compound	symmetry	theory	result	observed
Cs$_{3}$Zr$_{2}$Br$_{9}$	R3m	HSE06	calculated least direct gap 1.58 eV	-
Cr$_{3}$F$_{7}$	P$\bar{1}$	r2SCAN+U	calculated least direct gap 2.30 eV	-
Pb$_{7}$S$_{2}$Br$_{10}$	Pm	HSE06	calculated least direct gap 2.90 eV	Pb7S2Br10 (P63/m): optical gap = 2.0 eV (single crystal, 298 K, approximate value, reflectance)
AgScTe$_{2}$	I$\bar{4}$2d	HSE06	calculated least direct gap 2.46 eV; density 4.93 g/cm³; energy above competing phases 151 meV/atom	-
Rb$_{2}$BaHfO$_{4}$	P2/c	HSE06	calculated least direct gap 4.46 eV	-
boron oxide (B$_{2}$O$_{3}$)	P4$_{1}$2$_{1}$2	HSE06	calculated least direct gap 7.51 eV; density 1.80 g/cm³	B2O3 (amorphous): density = 1.84 g/cm³ (commercial glass, from specific gravity)
alpha-PbSnF4	P4/nmm	HSE06	calculated least direct gap 4.37 eV	PbSnF4 (fluorite, Fm-3m): band gap = 3.5 eV (quenched to room temperature)
scandium oxide (Sc$_{2}$O$_{3}$)	C2/m	PBE	calculated least direct gap 4.44 eV	Sc2O3 (Ia-3): band gap = 6.0 eV (approximate)
ThTi$_{2}$N$_{4}$	Pm	r²SCAN	calculated least direct gap 0.65 eV	-
Sr$_{2}$ScOsO$_{6}$	I4/m	HSE06	calculated least direct gap 2.19 eV	-
K$_{3}$La$_{2}$Sb$_{3}$	Cmcm	HSE06	calculated least direct gap 0.85 eV	-
K$_{4}$BeP$_{2}$	R$\bar{3}$m	HSEsol	calculated least direct gap 1.87 eV; density 1.72 g/cm³; energy above competing phases -52 meV/atom	-
Cs$_{4}$Pt$_{3}$Cr$_{3}$S$_{8}$	Cmm2	PBE	calculated least direct gap 1.14 eV	-
LiPbOBr	Pnma	HSE06	calculated least direct gap 3.36 eV	-
NaLiY$_{2}$O$_{4}$	Pmma	HSE06	calculated least direct gap 5.93 eV	-
BaCa$_{4}$Sb$_{4}$	Cmce	HSE06	calculated least direct gap 0.93 eV	-